Simulation summary

According to r²SCAN+rVV10, Cs₂RbAu(N₃)₂ (space group C2/m) has a formation energy of -0.24 eV per atom.
At the DFT-r2SCAN level, CsKBe2O3 (space group C2/m) shows a formation energy of -2.26 eV per atom.
According to DFT-HSE06, La₂ScCl₉ (space group P6₃) has a formation energy of -2.46 eV per atom.
According to DFT-PBE, BaLa2MnS5 (space group I4/mcm) has a formation energy of -1.87 eV per atom.
According to DFT-r2SCAN, PrMgCu₂ (space group R-3m) has a formation energy of -0.14 eV per atom.
According to DFT-PBE, MgRuSn4 (space group I4/mcm) has a formation energy of -0.19 eV per atom.
At the DFT-PBE level, HfNBr (space group Pmmn) shows a formation energy of -1.66 eV per atom.
According to r²SCAN+rVV10, Cs3LaV2O8 (space group P-3m1) has a formation energy of -2.82 eV per atom.
According to DFT-r2SCAN, ordered CsGa₀.₅Al₀.₅H₂ (space group P2₁/m) has a formation energy of -0.28 eV per atom.
At the r²SCAN+rVV10 level, RbIn₅S₈ (space group C2/m) shows a formation energy of -0.91 eV per atom.
According to DFT-r2SCAN, ordered Ba₁.₅Sr₀.₅CaWO₆ (space group P1) has a formation energy of -3.06 eV per atom.
According to DFT-PBE, Li₅OBr₃ (space group P4/mmm) has a formation energy of -1.64 eV per atom.